Computed values

Formula & Symmetry & System & Method & Remark & Result \\
\hline
Pd2Si & P31m & Fe substituting for Pd (11-fold site), 1 in 18 & DFT-PBEsol & - & DOS near EF (about ±0.4 eV) 0.291 states/eV per atom; spin polarization near EF -27.87 %; cell spin magnetic moment 2.377 μ_B; maximum local spin moment 2.362 μ_B \\
Cr4Fe & C2/m & (001) surface, 9.5 Å film & MACE-MPA-0 (machine-learned potential) & - & surface energy γ 3.23 J/m² \\
Sc3PtAu2In3 & P31m, #157 & point defect Cd_Au, 1 out of 6 & MACE-MPA-0 (machine-learned potential) & - & substitution energy 1.16 eV \\
PbZr3O7 & P21/m, #11 & point defect P_O (site 6 of 7), 1 out of 28 & DFT (LDA) & doubtful: it includes the strain energy of another functional's geometry & substitution energy 8.62 eV \\
K2NaCrH6 & Fm-3m & (110) surface, 5.7 Å film & DFT-PBEsol & - & net spin moment 0.30 μB/atom \\
(10-11) Cr2Pd2C surface & R-3m, #166 & film thickness 4.8 Å & DFT-r2SCAN & doubtful & net spin moment 0.35 μB/atom \\
(001) CaCo4As2 surface & P42/mnm, #136 & film thickness 9.0 Å & DFT-r2SCAN & - & average nearest-neighbor distance 2.446 Å; vertical distance between the film's topmost and bottommost nuclei 7.914 Å; shortest interatomic distance 2.337 Å \\
YSc2In3N6 & Pmm2, #25 & - & DFT-HSE06 & - & calculated largest Eg near the Fermi energy 2.364 eV; calculated ε(lowest unoccupied) − ε(highest occupied) 2.364 eV \\
(001) Ti3Zn2N surface & P4132, #213 & film thickness 6.8 Å & HISS & doubtful: it includes the strain energy of another functional's geometry & surface energy γ 2.21 J/m² \\
Fe2Co2Pd & I4/mmm & (110) surface, 7.9 Å film & PBEsol+DMFT & - & largest lasting magnetic moment of any d shell in the paramagnetic regime 2.538 μ_B; maximum equal-time d-shell moment 2.764 μ_B \\
(100) FrRb4H5 surface & Immm, #71 & film thickness 8.5 Å & DFT-HSE06 & - & calculated bandgap 2.95 eV \\
SbGaS2Te & Cc, #9 & - & DFT-PBEsol & - & S-wave velocity of the polycrystalline material 1.493 km/s; Debye temperature derived from elastic moduli 163.5 K \\